formula & symmetry & system & method & remark & result \\
\hline
gas-phase reaction Al(N(CH3)2)2I → Al(N(CH3)2)2 + I & - & - & a collision-limit estimate on ωB97M-V//PBE0-D3(BJ) with Lindemann falloff & not checked against measurements & log10 of an upper bound on the rate constant in s⁻¹ (300 °C, in 100 Pa of N2) -16.1 \\
Ru(0001) (clean surface) & - & reaction [C5H14NSi]* + Ru(EtCp)(NC4H4) → EtCp* + [C5H14NSi]Ru(NC4H4)* (Ru(EtCp)(NC4H4) = (ethylcyclopentadienyl)(pyrrolyl)ruthenium) at a full inhibitor layer of (dimethylamino)trimethylsilane (bound by SiMe3(NMe2) → SiC5H14N* + ½ H2; 1.9 per nm²), 1.57 nm² surface unit cell & r²SCAN+rVV10 & not checked against measurements; from a constrained structure, not a true saddle & transition-state energy (relative to the separated reactants) 4.23 eV; activation barrier (from the adsorbed state) 4.95 eV \\
methylated a-SiO$_{2}$ slab modeling SiOCH, bearing 2.8 Si-CH$_{3}$ groups and 1.4 OH groups per nm² & - & reaction O-H* + SiH(NMe2)3 → O-SiH(NMe2)2* + HNMe2 (SiH(NMe2)3 = tris(dimethylamino)silane), 1.45 nm² surface unit cell & r²SCAN+rVV10 & not checked against measurements; one patch of a glass that a learned potential made; the slab may have a lower form & reaction energy (from the separated reactants to the separated products) -1.03 eV \\
hydroxylated anatase TiO$_{2}$(001) with 4.7 terminal OH/nm² & - & etch step HCl(g) → Cl (on 1 Ti) + H (on 1 O) (HCl splitting its H-Cl bond, starting over Ti and O), surface unit cell of 1.28 nm² & ωB97M-V//r²SCAN+rVV10 & not checked against measurements & activation barrier (from the adsorbed state) 0.35 eV; transition-state energy (relative to the separated reactants) 0.08 eV; reverse barrier 0.51 eV; overall barrier (largest rise from any state to a later one) 0.35 eV \\
amorphous phase of InGaZnO$_{4}$ (3 K/ps quench) & - & O atom (bonded to 2 In, 1 Ga and 1 Zn; 3.87 Å from the defect) at interstitial H (charge -1; as a hydroxyl; nearest metals Zn at 2.3 Å, Ga at 2.3 Å, In at 2.5 Å, Ga at 2.8 Å and In at 2.8 Å) & r²SCAN & such values missed their lab check; a learned potential made the glass; it may ionize in a larger cell; metals trap two of the electrons, and in HSE06 such forms are almost never as stable as charge +1 & quadrupole coupling C_Q of ¹⁷O -2.47 MHz; field-gradient asymmetry η 0.84 \\
(0001)-oriented wurtzite GaN between short-circuited carbon-terminated TiC(111) electrodes & - & thickness 8 cation planes, NaCl-type TiC strained to the film, monodomain & PBEsol on r²SCAN+rVV10 geometries & not checked against measurements; an interface reacted; a band edge is near the Fermi level in r2SCAN+rVV10, so carriers may spill into the film & out-of-plane electric field in the film (negative if it opposes the polarization) 8.3 MV/cm \\
amorphous oxide with a metal composition of In:Ga:Zn = 1:1:2 & - & O atom (bonded to 2 Ga and 1 Zn; 3.37 Å from the defect) at interstitial H (charge -1; as a hydroxyl; nearest metals Zn at 2.5 Å, In at 2.6 Å, Zn at 2.6 Å, Zn at 2.9 Å and Zn at 3.0 Å) & r²SCAN & not checked against measurements; a learned potential made the glass; it may ionize in a larger cell; metals trap two of the electrons, and in HSE06 such forms are almost never as stable as charge +1; includes a lasting rearrangement of the glass; without the cell's charged background, about 0.2 eV higher per unit of positive charge; with the core hole its sign may differ & initial-state O 1s binding-energy shift (relative to its element's mean in the defect-free film) 0.15 eV; initial-state O 1s binding-energy shift (relative to the same atom without the defect) 0.12 eV \\
reaction TaH3(cyclo[CCHCHCHCH])(Cp)* → TaH3(Cp)* + cyclo[CCHCHCHCH]* on Si-terminated TaSi2(10-12) & - & - & RPBE//rev-vdW-DF2 & this method puts whole depositions too far uphill; the surface itself rearranges & reaction energy (each species adsorbed separately) -0.78 eV \\
dissociation of adsorbed CHCCC into adsorbed CHC and C2 on the Al-terminated Al$_{3}$Ta(110) surface & - & - & rev-vdW-DF2 & not checked against measurements & reaction energy (each species adsorbed separately) 0.51 eV \\
Σ3 (111)[1-10] symmetric tilt grain boundary (coherent twin) in fcc Ag & - & - & r²SCAN + Landauer transport & this method missed its lab check & specific resistance 0.0111 fΩ m²; mean electron reflection probability 0.954 %; Landauer conductance per area 0.8577 ×10¹⁵ S/m² \\
amorphous In-Zn oxide (In:Zn = 1:3) & - & O atom (bonded to 4 Zn; 3.85 Å from the defect) at an O vacancy (charge +2; the missing O was bonded to 2 In and 2 Zn; nearest metals In at 2.1 Å, Zn at 2.6 Å, Zn at 2.6 Å, In at 2.7 Å and Zn at 3.2 Å) & r²SCAN & such values missed their lab check; a learned potential made the glass; includes a lasting rearrangement of the glass & quadrupole coupling C_Q of ¹⁷O 1.84 MHz; field-gradient asymmetry η 0.79 \\
3C-silicon carbide & - & point defect Co$_{\mathrm{Si}}$, lowest formation energy configuration for each q & HSE & the spin is unsure; not checked against measurements & lowest principal value of the elastic dipole (positive if it expands the crystal) (charge -1, Fermi level at the valence band top) 4.8 eV; middle principal value of the elastic dipole (positive if it expands the crystal) (charge -1, Fermi level at the valence band top) 4.8 eV; highest principal value of the elastic dipole (positive if it expands the crystal) (charge -1, Fermi level at the valence band top) 6.9 eV \\
non-crystalline Si$_{3}$N$_{4}$ with 4.3 surface NH$_{2}$ and 4.3 surface NH per square nanometer & - & reaction N-H* + HfCp(NMe2)3 → N-Hf(C5H5)(NMe2)2* + HNMe2 (HfCp(NMe2)3 = (cyclopentadienyl)tris(dimethylamido)hafnium) at a full inhibitor layer of 1,2,4-triazole (bound by triazole + NH2* → C2H2N3* + NH3; 3.4 per nm²), 1.16 nm² supercell, gas pressure 10 Pa & transition-state theory on optB88-vdW//r²SCAN+rVV10 & not checked against measurements; an unconfirmed saddle; its edge-sharing tetrahedra may be unusually reactive; one patch of a glass that a learned potential made; the slab has a lower form; with estimated vibrations & Arrhenius activation energy of the reaction from the adsorbed state (250 °C) 0.64 eV; log10 of the rate constant of the reaction from the adsorbed state in s⁻¹ (250 °C) 6.9; log10 of the reaction probability per collision (250 °C) -4.4 \\
Co monomer at a B step, the kind with triangular microfacets, on Co(0001) & - & - & r²SCAN+rVV10 & this method missed its lab check on metal adatoms & adsorption energy at the step's foot, from the free atom (negative if bound) -4.590 eV \\
tetragonal Hf$_{0.5}$Zr$_{0.5}$O$_{2}$ (P42/nmc) & - & on a (111) polar-phase template at 0% epitaxial strain, in its own energetically favored orientation, one Hf$_{16}$Zr$_{16}$O$_{64}$ quasirandom configuration & r²SCAN+rVV10 & - & volume per cation site 33.31 Å³; mean in-plane stress (positive if tensile) 0.1 GPa \\
amorphous oxide with a metal composition of In:Ga:Zn = 3:1:1 & - & Zn atom (neighbours O at 1.91, 1.94 and 2.04 Å; nearest metal In at 2.79 Å; 1.73 Å from the defect) at an O vacancy (charge +1; the missing O was bonded to 2 In and 2 Zn; nearest metals Zn at 1.7 Å, In at 2.1 Å, Zn at 2.3 Å, In at 2.4 Å and In at 3.8 Å) & r²SCAN & not checked against measurements; a learned potential made the glass; it may ionize in a larger cell; the isotropic part lacks core polarization; this form is never the stable one in HSE06 & isotropic ⁶⁷Zn hyperfine coupling 164 MHz; principal ⁶⁷Zn hyperfine value (smallest in size) 153 MHz; principal ⁶⁷Zn hyperfine value (middle in size) 157 MHz; principal ⁶⁷Zn hyperfine value (largest in size) 182 MHz \\
bare Mo(110) & - & bis(ethylcyclopentadienyl)ruthenium adsorbed on a full inhibitor layer of butanethiol (bound by BuSH → C4H9S* + ½ H2; 5.9 per nm²), 1.54 nm² cell & transition-state theory on optB88-vdW//r²SCAN+rVV10 & not checked against measurements; with estimated vibrations & log10 of the rate constant of molecular desorption in s⁻¹ (150 °C) 11.8; log10 of the rate constant of molecular desorption in s⁻¹ (250 °C) 13.0 \\
non-crystalline HfO$_{2}$ with 6.7 surface OH groups per square nanometer & - & H2O adsorbed on a full inhibitor layer of (diethylamino)trimethylsilane (bound by SiMe3(NEt2) + H* → SiC3H9* + C4H11N; 2.5 per nm²), 1.19 nm² surface unit cell & transition-state theory on optB88-vdW//r²SCAN+rVV10 & r2SCAN+rVV10 missed its lab check on layers' densities and losses; one patch of a glass that a learned potential made & Arrhenius activation energy of molecular desorption (250 °C) 0.71 eV; log10 of the rate constant of molecular desorption in s⁻¹ (150 °C) 7.4; log10 of the rate constant of molecular desorption in s⁻¹ (250 °C) 9.1; log10 of the rate constant of molecular desorption in s⁻¹ (350 °C) 10.2; log10 of the rate constant of molecular desorption in s⁻¹ (450 °C) 10.9 \\
short-circuited TaN(111)/HfO$_{2}$(001)/TaN(111) capacitor with a polar Pca2_1 film and N-terminated electrodes & - & monodomain film of 8 cation layers, rocksalt TaN electrodes strained to the film lattice, sharp interfaces, P relative to cubic fluorite & r²SCAN+rVV10 & not checked against measurements & mean out-of-plane polar cation-anion offset in the bulk 0.29 Å \\
an isolated pair of neutral Ba and Hf atoms & - & lowest electronic state found, relative to the separate atoms & scalar-relativistic r²SCAN & not checked against measurements & interaction energy (0.4 Å apart) 8516.4 eV; interaction energy (0.45 Å apart) 5873.6 eV; interaction energy (0.5 Å apart) 4188.6 eV; interaction energy (0.6 Å apart) 2283.3 eV; interaction energy (0.7 Å apart) 1302.7 eV; interaction energy (0.8 Å apart) 772.2 eV \\
D019 Mg$_{0.75}$Cd$_{0.25}$ & - & after r2SCAN structural relaxation & r²SCAN + SOC + Boltzmann transport with a constant mean free path & not checked against measurements & transverse orbital magnetoresistance Δρ/ρ (averaged over three axes, with field times mean free path at 100 T nm) 5.5 %; transverse orbital magnetoresistance Δρ/ρ (averaged over three axes, with field times mean free path at 1000 T nm) 110 %; longitudinal orbital magnetoresistance Δρ/ρ (averaged over three axes, with field times mean free path at 100 T nm) 2.7 %; longitudinal orbital magnetoresistance Δρ/ρ (averaged over three axes, with field times mean free path at 1000 T nm) 37 % \\
TiB2 & P6/mmm & Mo migration by the vacancy mechanism, on Ti's site, paired with a vacancy of Ti, rich limits set by the pure elements or spontaneous vacancies, ignoring other compounds & PBEsol on r²SCAN geometries & the same calculation in r2SCAN missed its lab check; may not be converged with the cell's size; diffusion in real samples may be far faster & activation energy of diffusion with equilibrium vacancies (Ti-rich) 12.61 eV; activation energy of diffusion with equilibrium vacancies (B-rich) 9.22 eV \\
O vacancy in a TiN(001)/amorphous HfO$_{2}$/TiN(001) stack & - & 2.0 Å from the outermost atomic plane of the electrode at interface 1, coordinated by 2 Hf and 1 Ti, 8.6×10¹³ cm⁻² & HSE & one site in one model; not checked against measurements & formation energy at the electrode's Fermi level (against O2 molecules) 5.72 eV; scavenging energy to move this site's O into the electrode (negative if favourable) (between the electrode's inner atoms) 7.38 eV; scavenging energy to move this site's O into the electrode (negative if favourable) (in a vacancy of N that the electrode already has) 1.69 eV; energy to move this site's O to the nearer interface (negative if favourable) 1.72 eV \\
amorphous gallium zinc oxide with an atomic Ga:Zn ratio of 2:1 & - & O atom (bonded to 2 Ga and 2 Zn; to 2 Ga and 1 Zn without the defect; 2.89 Å from the defect) at an O vacancy holding one H (charge -1; as H on metal; the missing O was bonded to 3 Ga; nearest metals Ga at 1.8 Å, Ga at 2.4 Å, Ga at 2.5 Å, Ga at 2.6 Å and Zn at 3.0 Å) & r²SCAN & not checked against measurements; a learned potential made the glass; metals trap two of the electrons, and in HSE06 such forms are almost never as stable as charge +1; without the cell's charged background, about 0.2 eV higher per unit of positive charge; with the core hole its sign may differ & initial-state O 1s binding-energy shift (relative to its element's mean in the defect-free film) 0.47 eV; initial-state O 1s binding-energy shift (relative to the same atom without the defect) 0.15 eV \\